First-principles data

[PBEsol ΔSCF on r²SCAN+rVV10 geometries] hydroxylated m-ZrO₂(001) slab with 7.5 bridge-bonded OH per nm² of surface, surface O atom (bonded to 2 Zr, and to Zr of the adsorbate; 0.6 Å below the adsorbate-free surface's top heavy atom; one of 2 alike) beside the adsorbed product of the step O-H* + ZrCp(NMe2)3 → O-Zr(C5H5)(NMe2)2* + HNMe2, adsorbed at an areal density of 0.93/nm² (remark: its lab check passed, but had no case like this; the product may have lower forms): binding energy Eb of the oxygen 1s level with respect to the vacuum level of the surface without adsorbates (calibrated to one measured line) = 534.74 eV, XPS chemical shift of O 1s from the substrate component = -0.39 eV